Calculated properties

Calculations on Al4Cu3Pt (space group Im-3m, #229) with MACE-MPA-0 (machine-learned potential) (remark: without LO-TO splitting) yield a maximum zone-center phonon frequency (no LO-TO splitting) of 308 cm^-1. Calculations on Cu2BaSiTe4 (space group I222, #23) with PET-OMat-S (machine-learned potential) (remark: without LO-TO splitting) yield a maximum zone-center phonon frequency (no LO-TO splitting) of 340 cm^-1. With PET-OMat-S (machine-learned potential), we obtain for ZnPb2SeTe2 (space group I4/mmm, #139) (remark: without LO-TO splitting) a maximum zone-center phonon frequency (no LO-TO splitting) of 210 cm^-1. With PET-OMat-S (machine-learned potential), we obtain for Pt4GeS4Se (space group R3m) (remark: without LO-TO splitting) a maximum zone-center phonon frequency (no LO-TO splitting) of 254 cm^-1.